Computed values

Q: What does HLE16 give for a neutral O interstitial in Ac3O4I (P4/mmm) (32-atom cell) (remark: doubtful)?
A: The calculated largest gap near EF is 2.208 eV.